compound & case & functional & remark & result \\
\hline
InGaZnO₄ (amorphous, quench rate = 270 K/ps) & Ga atom (neighbours O at 1.83, 1.86 and 1.87 Å; H at 1.60 Å; nearest metal In at 3.25 Å; 1.6 Å from the defect) at an O vacancy holding one H (charge -1; as H on metal; the missing O was bonded to 2 In, 1 Ga and 1 Zn; nearest metals Zn at 1.8 Å, In at 1.8 Å, Ga at 1.9 Å, In at 2.7 Å and Ga at 3.3 Å) & LAK ΔSCF on r2SCAN geometries & not checked against measurements; a learned potential made the glass; it may ionize in a larger cell; metals trap two of the electrons, and in HSE06 such forms are almost never as stable as charge +1; includes a lasting rearrangement of the glass; without the cell's charged background, about 0.2 eV higher per unit of positive charge & gallium 2p core-level binding energy minus its mean value in the film without defects 0.00 eV \\
amorphous In-Ga-Zn oxide (In:Ga:Zn = 1:2:1) & Ga atom (with a share of the trapped electrons; neighbours O at 1.83, 1.90 and 1.91 Å; nearest metal In at 2.64 Å; 2.0 Å from the defect) at an O vacancy (charge 0; the missing O was bonded to 3 In and 1 Ga; nearest metals In at 1.3 Å, Ga at 2.0 Å, In at 2.4 Å, In at 2.5 Å and Zn at 3.1 Å) & HSE06 ΔSCF on r2SCAN geometries & not checked against measurements; a learned potential made the glass & gallium 2p core-level binding energy minus its mean value in the film without defects -0.11 eV \\
a-GaZnO (Ga:Zn = 2:1) & Ga atom (with a share of the trapped electrons; neighbours O at 1.88, 1.89 and 1.92 Å; nearest metal Ga at 2.41 Å; 4.38 Å from the defect) at interstitial H (charge -1; as a hydroxyl; nearest metals Ga at 2.5 Å, Ga at 2.5 Å, Zn at 2.9 Å, Ga at 3.0 Å and Ga at 3.2 Å) & LAK ΔSCF on r2SCAN geometries & not checked against measurements; a learned potential made the glass; metals trap two of the electrons, and in HSE06 such forms are almost never as stable as charge +1; includes a lasting rearrangement of the glass; without the cell's charged background, about 0.2 eV higher per unit of positive charge & gallium 2p core-level binding energy minus its mean value in the film without defects -0.81 eV \\
a-InGaO (In:Ga = 1:5) & Ga atom (neighbours O at 1.79, 1.88 and 2.00 Å; H at 1.53 Å; nearest metal Ga at 3.01 Å; 1.53 Å from the defect) at an O vacancy holding one H (charge +1; as H on metal; the missing O was bonded to 3 Ga; nearest metals Ga at 2.0 Å, Ga at 2.2 Å, Ga at 2.7 Å, Ga at 3.0 Å and Ga at 3.3 Å) & HSE06 ΔSCF on r2SCAN geometries & not checked against measurements; a learned potential made the glass; includes a lasting rearrangement of the glass; without the cell's charged background, about 0.2 eV higher per unit of positive charge & gallium 2p core-level binding energy minus its mean value in the film without defects -0.33 eV \\
monoclinic gallia & Sc incorporated on the Ga sublattice, charge 0, on the Ga site with 6 O at 1.94 to 2.07 Å, atom: Ga with 6 O at 1.95 to 2.07 Å, 4.6 Å from the defect & PBEsol ΔSCF on r2SCAN geometries & such values missed their lab check, which had only other elements & Ga 2p binding energy shift with respect to the corresponding site in the pristine bulk 0.03 eV; Ga 2p core-level shift with respect to the site-averaged pristine bulk value -0.03 eV \\
amorphous mixed oxide of indium, gallium and zinc in the atomic proportions 4:2:3 & Ga atom (with a share of the trapped electrons; neighbours O at 1.89, 1.91 and 1.91 Å; nearest metal Zn at 2.71 Å; 1.69 Å from the defect) at an O vacancy (charge 0; the missing O was bonded to 1 In, 1 Ga and 2 Zn; nearest metals Ga at 1.7 Å, Zn at 1.9 Å, Zn at 2.0 Å, In at 2.9 Å and Ga at 3.2 Å) & LAK ΔSCF on r2SCAN geometries & not checked against measurements; a learned potential made the glass & gallium 2p core-level binding energy minus its mean value in the film without defects -0.13 eV \\
non-crystalline HfO₂ layer over a non-crystalline InGa₃Zn₂O₈ underlayer & Ga atom (bonded to 4 O at 1.82 to 1.95 Å; 2.5 Å from the defect's centre; 5.1 Å into the amorphous InGa3Zn2O8 from the interface) at an O vacancy (charge +2; 4.1 Å into the amorphous InGa3Zn2O8 from the interface) in a stack & PBEsol ΔSCF on HSE06 geometries & atoms' shifts narrowly missed their lab check; one small model of the interface; includes a wider rearrangement of the stack; atoms move off their sites & Ga 2p binding energy shift relative to the average inside the defect-free amorphous InGa₃Zn₂O₈ 0.73 eV; Ga 2p binding energy shift due to initial-state effects, relative to the line averaged over the interior of the amorphous InGa₃Zn₂O₈ before the defect is introduced 0.83 eV; total minus initial-state Ga 2p BE shift, both measured from the mean line inside the amorphous InGa₃Zn₂O₈ with the defect absent -0.10 eV \\
amorphous mixed oxide of indium, gallium and zinc in the atomic proportions 2:1:2 & Ga atom (neighbours O at 1.84, 1.88, 1.95, 1.97 and 2.09 Å; nearest metal Zn at 2.96 Å), defect-free, melt-quenched sample 4 & r2SCAN ΔSCF & not checked against measurements; a learned potential made the glass & gallium 2p core-level binding energy minus its mean value in the film without defects -0.11 eV \\
amorphous mixed oxide of indium, gallium and zinc in the atomic proportions 2:1:1 & Ga atom (with a share of the trapped electrons; neighbours O at 1.88, 1.92 and 1.98 Å; nearest metal In at 2.69 Å; 1.51 Å from the defect) at an O vacancy (charge 0; the missing O was bonded to 1 In, 1 Ga and 1 Zn; nearest metals Ga at 1.5 Å, In at 1.9 Å, Zn at 2.5 Å, Ga at 3.4 Å and Zn at 3.5 Å) & r2SCAN ΔSCF & not checked against measurements; a learned potential made the glass & gallium 2p core-level binding energy minus its mean value in the film without defects -0.41 eV \\
Al₂O₃ on gallium-terminated (001) GaAs & Ga atom (bonded to 1 H at 1.58 Å, 1 O at 1.93 Å and 2 As at 2.41 to 2.44 Å; 0.8 Å into the GaAs from the interface) in a stack & HSE06 ΔSCF & atoms' shifts narrowly missed their lab check; one small model of the interface & ΔBE(Ga 2p) vs. the GaAs interior mean -0.10 eV \\
amorphous In-Ga-Zn oxide (In:Ga:Zn = 10:1:1) & Ga atom (neighbours O at 1.85, 1.87, 1.88, 2.01 and 2.09 Å; nearest metal In at 3.21 Å), defect-free, quenched sample 4 & HSE06 ΔSCF on r2SCAN geometries & not checked against measurements; a learned potential made the glass & gallium 2p core-level binding energy minus its mean value in the film without defects 0.03 eV \\
amorphous mixed oxide of indium, gallium and zinc in the atomic proportions 1:3:6 & nearest metal to an H on metal at interstitial H (charge -1) & r2SCAN ΔSCF & not checked against measurements; a learned potential made the glass; without the cell's charged background, about 0.2 eV higher per unit of positive charge; some sites include a lasting rearrangement of the glass; most sites probably have a lower form & Ga 2p ⟨ΔEb⟩ over 7 Ga sites (zero at the mean Ga binding energy of the film without defects) -0.18 eV; min. ΔBE(Ga 2p) (7 Ga sites, vs. mean Ga BE of the defect-free film) -0.49 eV; Ga 2p BE shift vs. the defect-free film's Ga mean (highest of 7 sites occupied by Ga) 0.19 eV; Zn 2p ⟨ΔEb⟩ over 9 Zn sites (zero at the mean Zn binding energy of the film without defects) 0.12 eV; min. ΔBE(Zn 2p) (9 Zn sites, vs. mean Zn BE of the defect-free film) -0.22 eV; Zn 2p BE shift vs. the defect-free film's Zn mean (highest of 9 sites occupied by Zn) 0.68 eV \\